{"compound": "tetragonal AgAlTe₂", "space_group": "I4̄2d, #122", "system": "+0.8% biaxial strain in the (110) plane", "method": "r2SCAN+D3(BJ)", "ΔE vs. the undeformed cell [meV/atom]": 0.937, "average of the two in-plane principal stresses (tension taken as positive) [GPa]": 0.623}
{"compound": "tetragonal Bi₃S₃O₂", "space_group": "I4/mmm, #139", "system": "+0.8% biaxial strain in the (001) plane", "method": "r2SCAN+D4", "ΔE vs. the undeformed cell [meV/atom]": 1.641, "average of the two in-plane principal stresses (tension taken as positive) [GPa]": 1.576}
{"compound": "beta-BeO", "system": "+1.5% uniaxial strain along [100]", "method": "r2SCAN+D3(BJ)", "ΔE vs. the undeformed cell [meV/atom]": 1.405, "σ (uniaxial, tension positive) [GPa]": 4.301}
{"compound": "half-Heusler ZrCoBi", "system": "-2% uniaxial strain along [110]", "method": "AM05", "ΔE vs. the undeformed cell [meV/atom]": 4.034, "σ (uniaxial, tension positive) [GPa]": -3.316}
{"compound": "trigonal NaInSnF₆", "space_group": "P312, #149", "system": "+0.5% biaxial strain in the (0001) plane", "method": "SevenNet-0 (machine-learned potential)", "ΔE vs. the undeformed cell [meV/atom]": 0.133, "average of the two in-plane principal stresses (tension taken as positive) [GPa]": 0.228}
{"compound": "triclinic Si₃GeTe₄I₄", "space_group": "P1, #1", "system": "-2.25% biaxial strain in the (010) plane", "method": "PET-OMat-S+D3(BJ) (machine-learned potential)", "ΔE vs. the undeformed cell [meV/atom]": 3.837, "average of the two in-plane principal stresses (tension taken as positive) [GPa]": -0.830}
{"compound": "monoclinic Cu₂Ga₂Se₃Te", "space_group": "C2, #5", "system": "+2.4% shear strain between [100] and [010]", "method": "SevenNet-l3i5 (machine-learned potential)", "ΔE vs. the undeformed cell [meV/atom]": 1.319, "shear stress σs [GPa]": 0.737}
{"compound": "full-Heusler MnCo₂Sn", "system": "-3% biaxial strain in the (001) plane", "method": "hybrid DFT (HSE06)", "remark": "doubtful", "ΔE vs. the undeformed cell [meV/atom]": 14.80, "average of the two in-plane principal stresses (tension taken as positive) [GPa]": -4.408}
{"compound": "tetragonal Mg₃BN₃", "space_group": "P4/mmm, #123", "system": "+2.4% uniaxial strain along [001]", "method": "MS0", "ΔE vs. the undeformed cell [meV/atom]": 4.734, "σ (uniaxial, tension positive) [GPa]": 6.191}
{"compound": "rhombohedral ScAlPAs", "space_group": "R3m, #160", "system": "+0.5% biaxial strain in the (11-20) plane", "method": "DFT (r2SCAN)", "ΔE vs. the undeformed cell [meV/atom]": 0.461, "average of the two in-plane principal stresses (tension taken as positive) [GPa]": 0.604}
{"compound": "rhombohedral In₂Al₃As₂Sb₃", "space_group": "R3m, #160", "system": "-4.5% biaxial strain in the (0001) plane", "method": "optB86b-vdW", "ΔE vs. the undeformed cell [meV/atom]": 44.86, "average of the two in-plane principal stresses (tension taken as positive) [GPa]": -5.726}
{"compound": "monoclinic K₂Cd₂OSe₂", "space_group": "C2/m, #12", "system": "+3% biaxial strain in the (010) plane", "method": "SevenNet-0 (machine-learned potential)", "ΔE vs. the undeformed cell [meV/atom]": 6.214, "average of the two in-plane principal stresses (tension taken as positive) [GPa]": 1.170}
{"compound": "orthorhombic CsH₂I", "space_group": "Pmmn, #59", "system": "+1.6% biaxial strain in the (001) plane", "method": "DFT-LDA", "ΔE vs. the undeformed cell [meV/atom]": 1.159, "average of the two in-plane principal stresses (tension taken as positive) [GPa]": 0.408}
{"compound": "monoclinic Mg₂BeHgZn₂Te₆", "space_group": "C2, #5", "system": "+4.5% shear strain between [100] and [010]", "method": "PET-OMat-S (machine-learned potential)", "ΔE vs. the undeformed cell [meV/atom]": 4.570, "shear stress σs [GPa]": 1.035}
{"compound": "tetragonal FePdCu₂", "space_group": "P4mm, #99", "system": "+2% uniaxial strain along [100]", "method": "MACE-MPA-0 (machine-learned potential)", "ΔE vs. the undeformed cell [meV/atom]": 2.193, "σ (uniaxial, tension positive) [GPa]": 2.594}
{"compound": "monoclinic NaAuBaTeSe", "space_group": "P2, #3", "system": "-1.6% uniaxial strain along [010]", "method": "DFT (r2SCAN)", "ΔE vs. the undeformed cell [meV/atom]": 0.551, "σ (uniaxial, tension positive) [GPa]": -0.332}
{"compound": "Cd3ZnS3Te", "space_group": "Pm", "system": "-0.5% biaxial strain in the (010) plane", "method": "DFT-LDA", "ΔE vs. the undeformed cell [meV/atom]": 0.339, "average of the two in-plane principal stresses (tension taken as positive) [GPa]": -0.443}
{"compound": "rhombohedral In₂Al₅P₃As₄", "space_group": "R3m, #160", "system": "-1.5% uniaxial strain along [0001]", "method": "GFN1-xTB (tight binding)", "ΔE vs. the undeformed cell [meV/atom]": 1.473, "σ (uniaxial, tension positive) [GPa]": -1.369}
{"compound": "tetragonal HfAg₅", "space_group": "P4/mmm, #123", "system": "+1% biaxial strain in the (001) plane", "method": "hybrid DFT (HSE06)", "remark": "doubtful", "ΔE vs. the undeformed cell [meV/atom]": 1.230}
{"compound": "monoclinic ZnCdSSe", "space_group": "Cm, #8", "system": "+1% biaxial strain in the (001) plane, other dimensions held", "method": "DFT (r2SCAN)", "ΔE vs. the undeformed cell [meV/atom]": 2.021, "average of the two in-plane principal stresses (tension taken as positive) [GPa]": 1.316}
{"compound": "monoclinic Ga₂O₃", "system": "+1% uniaxial strain along [010]", "method": "WC", "ΔE vs. the undeformed cell [meV/atom]": 0.884, "σ (uniaxial, tension positive) [GPa]": 2.579}
{"compound": "rutile GeO₂", "system": "+1% uniaxial strain along [001]", "method": "DFT (r2SCAN)", "ΔE vs. the undeformed cell [meV/atom]": 1.232, "σ (uniaxial, tension positive) [GPa]": 4.443}
{"compound": "IrPdCuGa", "space_group": "F-43m", "system": "-1% biaxial strain in the (001) plane", "method": "PET-MAD-S 1.6 (machine-learned potential)", "ΔE vs. the undeformed cell [meV/atom]": 1.261, "average of the two in-plane principal stresses (tension taken as positive) [GPa]": -1.408}
{"compound": "orthorhombic Ag₃PS₄", "space_group": "Pmn2₁, #31", "system": "+1% biaxial strain in the (100) plane, other dimensions held", "method": "DFT (PBEsol)", "ΔE vs. the undeformed cell [meV/atom]": 1.830, "average of the two in-plane principal stresses (tension taken as positive) [GPa]": 1.397}
{"compound": "Be2STe", "space_group": "I-42d", "system": "+3.6% biaxial strain in the (001) plane", "method": "DFT (r2SCAN)", "ΔE vs. the undeformed cell [meV/atom]": 18.53, "average of the two in-plane principal stresses (tension taken as positive) [GPa]": 4.313}
{"compound": "orthorhombic SiTe₂", "space_group": "Ibam, #72", "system": "+1.5% biaxial strain in the (001) plane", "method": "vdW-DF-cx", "ΔE vs. the undeformed cell [meV/atom]": 1.669, "average of the two in-plane principal stresses (tension taken as positive) [GPa]": 0.481}
{"compound": "CsClF6", "space_group": "R-3", "system": "+1.6% biaxial strain in the (0001) plane, other dimensions held", "method": "SevenNet-l3i5 (machine-learned potential)", "ΔE vs. the undeformed cell [meV/atom]": 0.625, "average of the two in-plane principal stresses (tension taken as positive) [GPa]": 0.319}
{"compound": "trigonal InAl₂PAs₂", "space_group": "P3m1, #156", "system": "+2% uniaxial strain along [0001], other dimensions held", "method": "DFT (PBEsol)", "ΔE vs. the undeformed cell [meV/atom]": 3.908, "σ (uniaxial, tension positive) [GPa]": 2.638}
{"compound": "InAl3P2As2", "space_group": "P-4m2", "system": "-1% uniaxial strain along [110]", "method": "GFN1-xTB (tight binding)", "ΔE vs. the undeformed cell [meV/atom]": 0.313, "σ (uniaxial, tension positive) [GPa]": -0.459}
{"compound": "InAl3Sb4", "space_group": "Pmm2", "system": "+0.8% uniaxial strain along [100]", "method": "PBEsol+D3", "ΔE vs. the undeformed cell [meV/atom]": 0.449, "σ (uniaxial, tension positive) [GPa]": 0.590}
{"compound": "monoclinic Lu₂InSn₃O₆", "space_group": "C2/m, #12", "system": "-2% biaxial strain in the (010) plane", "method": "hybrid DFT (HSE06)", "remark": "doubtful", "ΔE vs. the undeformed cell [meV/atom]": 9.499}
{"compound": "4H-SnS₂", "system": "+1.8% shear strain between [0001] and [1-100]", "method": "r2SCAN+D3(BJ)", "ΔE vs. the undeformed cell [meV/atom]": 0.222, "shear stress σs [GPa]": 0.172}